monoclinic CoNiGeSi (P2<sub>1</sub>, No. 4) was studied in DFT-PBEsol, where its E<sub>f</sub> equals -0.42 eV per atom.
Within AM05, a neutral V<sub>Al</sub> center (next to 3 As and 1 P) in trigonal ordered AlP<sub>0.5</sub>As<sub>0.5</sub> (P3m1, No. 156) (36-atom cell) is found to have a cell spin magnetic moment of 1.072 μB and a maximum site-projected spin moment of 0.184 μB.